First-principles data

When Cl at an interstitial site in AlNi (space group Pm-3m) (under 1 bar of Cl2, if no compound forms) is calculated with RPBE on rescaled r2SCAN geometries (remark: not checked against measurements; the small cell strains the interstitial, raising its energy), the log10 of the solubility in Cl atoms per host atom (100 °C) is -78.6, the log10 of the solubility in Cl atoms per host atom (400 °C) is -45.5 and the log10 of the solubility in Cl atoms per host atom (800 °C) is -30.0.
When interstitial Cl in Ru2Al3 (space group I4/mmm) (under 1 bar each of HCl and H2, if no compound forms) is calculated with PBEsol on rescaled r2SCAN geometries (remark: not checked against measurements), the log10 of the solubility in Cl atoms per host atom (100 °C) is -70.7, the log10 of the solubility in Cl atoms per host atom (400 °C) is -41.8 and the log10 of the solubility in Cl atoms per host atom (800 °C) is -28.3.
When vacancy-trapped chlorine in Ta (space group Im-3m) (vacancies in equilibrium, under 1 bar of Cl2, if no compound forms) is calculated with r2SCAN meta-GGA (remark: not checked against measurements), the log10 of the solubility in Cl atoms per host atom (100 °C) is -24.0, the log10 of the solubility in Cl atoms per host atom (400 °C) is -14.9 and the log10 of the solubility in Cl atoms per host atom (800 °C) is -10.7.
When interstitial Cl in CuAl2 (space group I4/mcm) (under 1 bar each of HCl and H2, if no compound forms) is calculated with RPBE on rescaled r2SCAN geometries (remark: not checked against measurements), the log10 of the solubility in Cl atoms per host atom (100 °C) is -35.8, the log10 of the solubility in Cl atoms per host atom (400 °C) is -22.3 and the log10 of the solubility in Cl atoms per host atom (800 °C) is -15.9.
When vacancy-trapped chlorine in W (space group Im-3m) (vacancies in equilibrium, under 1 bar each of HCl and H2, if no compound forms) is calculated with RPBE on rescaled r2SCAN geometries (remark: not checked against measurements), the log10 of the solubility in Cl atoms per host atom (100 °C) is -77.7, the log10 of the solubility in Cl atoms per host atom (400 °C) is -44.8 and the log10 of the solubility in Cl atoms per host atom (800 °C) is -29.5.
We ran r2SCAN meta-GGA on interstitial Cl in Mo3Al (space group Pm-3n) (under 1 bar of Cl2, if no compound forms) (remark: not checked against measurements) and found that its log10 of the solubility in Cl atoms per host atom (100 °C) is -92.0, its log10 of the solubility in Cl atoms per host atom (400 °C) is -53.2 and its log10 of the solubility in Cl atoms per host atom (800 °C) is -35.1.
We ran PBEsol on rescaled r2SCAN geometries on interstitial Cl in TiAl3 (space group I4/mmm) (under 1 bar of Cl2, if no compound forms) (remark: not checked against measurements) and found that its log10 of the solubility in Cl atoms per host atom (100 °C) is -48.8, its log10 of the solubility in Cl atoms per host atom (400 °C) is -29.2 and its log10 of the solubility in Cl atoms per host atom (800 °C) is -20.1.
We ran RPBE on rescaled r2SCAN geometries on interstitial Cl in IrAl (space group Pm-3m) (under 1 bar of Cl2, if no compound forms) (remark: not checked against measurements; the real crystal is probably full of vacancies, unlike this ideal one; the small cell strains the interstitial, raising its energy) and found that its log10 of the solubility in Cl atoms per host atom (100 °C) is -112.5, its log10 of the solubility in Cl atoms per host atom (400 °C) is -64.3 and its log10 of the solubility in Cl atoms per host atom (800 °C) is -41.9.
We ran r2SCAN+rVV10 on rescaled r2SCAN geometries on vacancy-trapped chlorine in Ru (space group P63/mmc) (vacancies in equilibrium, under 1 bar each of HCl and H2, if no compound forms) (remark: not checked against measurements) and found that its log10 of the solubility in Cl atoms per host atom (100 °C) is -65.3, its log10 of the solubility in Cl atoms per host atom (400 °C) is -38.2 and its log10 of the solubility in Cl atoms per host atom (800 °C) is -25.6.
When Cl at an interstitial site in Al2Au (space group Fm-3m) (under 1 bar each of HCl and H2, if no compound forms) is calculated with r2SCAN+rVV10 on rescaled r2SCAN geometries (remark: not checked against measurements), the log10 of the solubility in Cl atoms per host atom (100 °C) is -45.4, the log10 of the solubility in Cl atoms per host atom (400 °C) is -26.8 and the log10 of the solubility in Cl atoms per host atom (800 °C) is -18.1.
We ran r2SCAN on rescaled RPBE geometries on vacancy-trapped chlorine in Ni (space group Fm-3m) (ferromagnetic, vacancies in equilibrium, under 1 bar of Cl2, if no compound forms) (remark: not checked against measurements; this functional tends to overestimate metals' moments) and found that its log10 of the solubility in Cl atoms per host atom (100 °C) is -35.4, its log10 of the solubility in Cl atoms per host atom (400 °C) is -20.8 and its log10 of the solubility in Cl atoms per host atom (800 °C) is -14.0.
We ran r2SCAN+rVV10 on rescaled r2SCAN geometries on interstitial Cl in Pd (space group Fm-3m) (under 1 bar of Cl2, if no compound forms) (remark: not checked against measurements; run without spin, though r2SCAN would give the crystal moments) and found that its log10 of the solubility in Cl atoms per host atom (100 °C) is -46.2, its log10 of the solubility in Cl atoms per host atom (400 °C) is -27.8 and its log10 of the solubility in Cl atoms per host atom (800 °C) is -19.2.